(110)-oriented Mg8Bi surface (I4/mmm), 13.7 Å film
functional: hybrid DFT (HSE06)
work function: 3.78 eV

Sc4Zn (I4/mmm), (101) surface, 9.6 Å film
functional: GAM
work function: 3.05 eV

(001)-oriented TiPd2 surface (I4/mmm), 17.2 Å film
functional: optB88-vdW
work function: 4.61 eV

(001)-oriented Zr4TaN4 surface (I4/m), 6.9 Å film
functional: rev-vdW-DF2
work function: 3.32 eV

(100)-oriented RhGaO4 surface (I41md), 9.5 Å film
functional: OFR2
work function: 6.76 eV

(11-20)-oriented SrNiCuSi surface (P-6m2), 4.0 Å film
functional: DFT (r2SCAN)
work function: 3.25 eV

Ba2IrO4 (I4/mmm), (100) surface, 4.0 Å film
functional: hybrid DFT (HSE06)
remark: doubtful
work function: 3.04 eV

(10-10)-oriented MnSn surface (P6/mmm), 7.7 Å film
functional: DFT (r2SCAN)
work function: 4.35 eV

ZrSnSe4 (Pmn21), ultrathin sheet, 2 layers
functional: optB88-vdW
work function: 6.13 eV

(110)-oriented Sn3Te surface (P4/mmm), 12.3 Å film
functional: DFT (LDA)
work function: 4.23 eV

(0001)-oriented Pt2Te surface (P63/mmc), 13.0 Å film
functional: rVV10
work function: 5.23 eV

(001)-oriented TiIrGe surface (Pnma), 7.3 Å film
functional: mBEEF
work function: 4.27 eV